Calculations on La3AgSb2Te2 in Cc with r2SCAN+rVV10 yield a formation energy of -1.4 eV per atom. With r2SCAN, we obtain for the (100) surface of SrAl2O4 in Pnma a surface energy of 1.0 J/m². With r2SCAN, we obtain for Ba2Ta15O32 in R-3 a shear modulus of 79 GPa and a Young's modulus of 201 GPa. With r2SCAN, we obtain for the Hf3NiPt2 (001) surface in Cmcm (spin polarisation off) a work function of 4.2 eV.